We ran r2SCAN on HSE06 geometries on the H interstitial (H_i) in c-BN (charge 0, spin 1/2, about C3v symmetry, nucleus: B with 4 N at 1.54 to 1.57 Å, 2.23 Å from the atom with the most spin, mean of 3 alike) (remark: in a test radical the isotropic part was over 25% off the all-electron value) and found that its isotropic ¹¹B hyperfine coupling a is 15.0 MHz and its axial ¹¹B hyperfine coupling b (A∥ = a + 2b) is -0.94 MHz. When a pair made of B on the Si site and the H interstitial (B_Si–H_i) in alpha-quartz SiO2 (charge +1, spin 1/2, about C1 symmetry, nucleus: B with 4 O at 1.37 to 1.60 Å, part of the defect, 1.48 Å from the atom with the most spin) is calculated with HSE06 hybrid DFT (remark: HSE06, which gave the structure, may spread the hole too far; in a test radical the isotropic part was over 25% off the all-electron value), the isotropic ¹¹B hyperfine coupling a is -21.3 MHz and the axial ¹¹B hyperfine coupling b (A∥ = a + 2b) is -2.60 MHz.